First-principles data

Task: estimate the B2GP-PLYP-D3(BJ)//ωB97X-D3(BJ) result for electron-impact ion-pair formation from gas-phase ScO(OH) giving Sc(OH)⁺ and O⁻ (remark: not checked against measurements).
Answer: E_th (thermochemical, 0 K) 11.63 eV